NH3* → NH2* + H* on Ir(211) precovered with 1.8 CH2CHCH2/nm², slab cell with a surface area of 1.09 nm²
functional: rev-vdW-DF2
r(N···H) of the scissile bond in the transition structure: 1.57 Å
modulus of the imaginary harmonic frequency of the transition structure on a rigid slab: 948 cm⁻¹
net Bader charge of the adsorbate at the transition state: -0.11 e
ZPE difference between transition state and initial state: -0.22 eV